Calculated properties

Formula	Space group	Functional	Formation energy [eV per atom]
Sc2CH2	P-3m1	DFT-LDA	-0.79
Mo2PtW	Ama2	r²SCAN	-0.07